Calculated properties

Crystal, Symmetry, Case, Functional, Remark, Result
amorphous Al₂O₃ with 7.2 OH per 100 Å² of surface, -, "reaction [C2H5O]* + Mo(NtBu)2(NMe2)2 → NMe2* + [C2H5O]Mo(NtBu)2(NMe2) (Mo(NtBu)2(NMe2)2 = bis(tert-butylimido)bis(dimethylamido)molybdenum) at a full inhibitor layer of ethanol (bound by EtOH + OH* → C2H5O* + H2O; 5.4 per nm²), less one molecule per cell,, 1.11 nm² supercell, gas pressure 10 Pa", transition-state theory on optB88-vdW//r2SCAN+rVV10, "not checked against measurements; crowded by its periodic images; from a constrained structure, not a true saddle; in the adsorbed product the ligand only bridges to the surface; one patch of a glass that a learned potential made; the constraint may raise the top; the slab has a lower form; with estimated vibrations", "log10 of the net rate per site in s⁻¹, ignoring competing reactions (150 °C) -14.3; log10 of the net rate per site in s⁻¹, ignoring competing reactions (250 °C) -12.9; log10 of the net rate per site in s⁻¹, ignoring competing reactions (350 °C) -12.1"
Al_Hf in an amorphous-HfO₂ stack with TaN(001) electrodes on both sides, -, "2.4 Å from the outermost electrode layer at interface 1, site with 1 N + 6 O nearest neighbours, areal density 8.0×10¹³ cm⁻²", DFT-r2SCAN, one site in one model; includes another atom's leaving its site; includes a wider rearrangement of the stack; not checked against measurements, formation energy at the electrode's Fermi level (against fcc Al and hcp Hf) 0.52 eV
gaseous CoHF, -, name: fluorohydridocobalt, ωB97M-V//ωB97X-D3(BJ), -, Co 3d share of the extra electron's orbital in the relaxed anion 60 %; Co 4s share of the extra electron's orbital in the relaxed anion 38 %; root-mean-square radius of the extra electron's orbital in the relaxed anion 1.4 Å
wurtzite zinc(II) oxide, -, "defect pair of indium incorporated on the zinc sublattice and the zinc vacancy, charge +1, spin 1, about Cs symmetry, nucleus: Zn with 4 O at 1.93 to 2.02 Å, 2.02 Å from the atom with the most spin, mean of 2 alike", DFT-HSE06, -, quadrupole coupling eQVzz/h of ⁶⁷Zn 18.0 MHz; field-gradient asymmetry η 0.04; net spin on the atom (in its Voronoi cell) 0.008 electrons; net s spin on the atom (in its PAW sphere) -0.004 electrons; net p spin on the atom (in its PAW sphere) -0.006 electrons; net d spin on the atom (in its PAW sphere) 0.018 electrons
anatase-phase TiO₂ with 1 Ti replaced by Y and 1 O replaced by Cl in a cell of 8 formula units, -, "lowest-energy config. found, stress σ = 0, s.g. P1, ideal anatase axes a ≤ b", DFT-PBEsol, not checked against measurements; functionals give different space groups, lattice constant a 3.847 Å; lattice constant b 3.860 Å; lattice constant c 9.943 Å; volume per formula unit 36.87 Å³; largest deviation of a cell angle from 90° 2.6 degrees
one adsorbed Cu atom at a B-type step (triangular microfacet) of Cu(111) with an alternating Cu–Sn step edge, -, -, r2SCAN+rVV10, "this method missed its lab check on metal adatoms; the added element's arrangement is assumed; one such structure, met by chance", "adsorption energy from the free atom, once it has entered or rearranged the surface -3.772 eV"
gas-phase dissociation RuMeCl⁺ → RuCl⁺ + CH3, -, -, ωB97M-V//ωB97X-D3(BJ), not checked against measurements, dissociation energy at 0 K 2.18 eV
scandium trialuminide, Pm-3m, "randomly placed interstitial H atoms, 2.9 per 100 host lattice sites, initially placed at the site picked by a machine-learned interatomic potential", DFT-PBEsol, the interstitials may not be on their most stable site, typical distance from H to the nearest H 5.89 Å; typical distance from H to the nearest Sc 1.91 Å; typical distance from H to the nearest Al 1.84 Å; typical distance from Sc to the nearest Sc 4.07 Å; typical distance from Sc to the nearest Al 2.87 Å; typical distance from Al to the nearest Al 2.85 Å
amorphous indium zinc oxide (2:1 In:Zn) with one O replaced by F, -, "oxygen position formerly bound to one zinc (2.09 Å) and three indium atoms (2.15, 2.17, 2.21 Å)", DFT-HSE06, a learned potential made the glass; not checked against measurements; one site in one model, "reaction energy of filling the O vacancy (negative if favourable) (from ½F2, charge +2 when empty and +1 when filled, Fermi level at the conduction band minimum) -4.46 eV"
gaseous Ni(N2), -, name: (dinitrogen)nickel, r2SCAN-D4//ωB97X-D3(BJ), -, electronic energy of the triplet relative to the singlet 0.80 eV
α-GeTe, R3m, Mo on Ge's site, r2SCAN+rVV10 with HSE06 band edges, a further charge may be stable; this method missed its lab check, highest stable charge 1 e; lowest stable charge 0.00 e
gas-phase dissociative electron attachment e⁻ + ZrCpH3 → ZrCpH2⁻ + H, -, -, CCSD(T)//ωB97X-D3(BJ), not checked against measurements, thermochemical threshold energy at 0 K 2.42 eV
Si in place of Hf in a stack of (010) monoclinic HfO₂ between (001) TiN electrodes, -, "site in the monoclinic-phase HfO₂ film with 7 O bonds, 3.1 Å from the electrode's outermost plane at interface 1, 9.4×10¹³ cm⁻²", LAK, one site in one model; includes another atom's leaving its site, number of Bader electrons that the electrode gains from the defect 0.04; Bader charge of the Si atom 3.35 e
layered hexagonal polymorph of AlN with its layers kept planar, -, in-plane lattice fixed to that of wurtzite (0001) at +2% biaxial strain, r2SCAN+rVV10, not checked against measurements, energy relative to the wurtzite film 282.4 meV per formula unit
gaseous MoCl4(OiPr), -, name: tetrachloro(isopropoxo)molybdenum, ωB97M-V//ωB97X-D3(BJ), the ion is at best metastable, change in the cation's energy on relaxing from the neutral's geometry -0.31 eV
(0001) surface of ruthenium carrying 8.9 F per nm² on the terrace, -, "etch step *RuOF2 + *F → RuOF3(g) (the Ru is an adatom, and takes F from the terrace), 1.01 nm^2 surface supercell", r2SCAN+rVV10, -, Ru-F distance at the transition state (a bond that the reaction forms) 2.36 Å; Ru-F distance at the transition state (a bond that the reaction breaks) 2.02 Å; lower bound on the transition state's imaginary frequency 120 cm-1